Calculated properties

Calculations on the reaction O-H* + HfCl4 → O-HfCl3* + HCl at a full inhibitor layer of dichlorodimethylsilane (bound by SiMe2Cl2 + H* → SiC2H6Cl* + HCl; 2.8 per nm²) on non-crystalline SiO2 with 4.1 surface OH groups per square nanometer (1.45 nm² cell, gas at 10 Pa) with transition-state theory on rev-vdW-DF2//r2SCAN+rVV10 (remark: not checked against measurements; one patch of a glass that a learned potential made; the slab has a lower form; with estimated vibrations) yield a log10 of the net rate per site in s⁻¹ at 150 °C, ignoring competing reactions of -4.5, a log10 of the net rate per site in s⁻¹ at 250 °C, ignoring competing reactions of -3.8 and a log10 of the net rate per site in s⁻¹ at 350 °C, ignoring competing reactions of -3.3. Calculations on the reaction [C6H15O3Si]* + HfCp(NMe2)3 → NMe2* + [C6H15O3Si]Hf(C5H5)(NMe2)2* (HfCp(NMe2)3 = (cyclopentadienyl)tris(dimethylamido)hafnium) at a full inhibitor layer of trimethoxy(propyl)silane (bound by Si(nPr)(OMe)3 → SiC6H15O3* + ½ H2; 1.9 per nm²) on Ru(0001) (clean surface) (1.57 nm² cell, gas at 10 Pa) with transition-state theory on rev-vdW-DF2//r2SCAN+rVV10 (remark: not checked against measurements; an unconfirmed saddle; the product can fall back, so it assumes a further step that takes 1 s; with estimated vibrations) yield a log10 of the net rate per site in s⁻¹ at 150 °C, ignoring competing reactions of -29.6, a log10 of the net rate per site in s⁻¹ at 250 °C, ignoring competing reactions of -26.4 and a log10 of the net rate per site in s⁻¹ at 350 °C, ignoring competing reactions of -25.4. Calculations on the reaction N-H* + ZrCl4 → N-ZrCl3* + HCl on a-Si3N4 with an areal density of 4.3 per nm² for NH2 and 4.3 per nm² for NH (1.16 nm² cell, gas at 10 Pa) with transition-state theory on rev-vdW-DF2//r2SCAN+rVV10 (remark: this method missed its lab check on sticking probabilities; an unconfirmed saddle; its edge-sharing tetrahedra may be unusually reactive; one patch of a glass that a learned potential made; the slab has a lower form; with estimated vibrations) yield a log10 of the net rate per site in s⁻¹ at 150 °C, ignoring competing reactions of 0.4, a log10 of the net rate per site in s⁻¹ at 250 °C, ignoring competing reactions of 2.8, a log10 of the net rate per site in s⁻¹ at 350 °C, ignoring competing reactions of 3.9 and a log10 of the net rate per site in s⁻¹ at 450 °C, ignoring competing reactions of 3.8.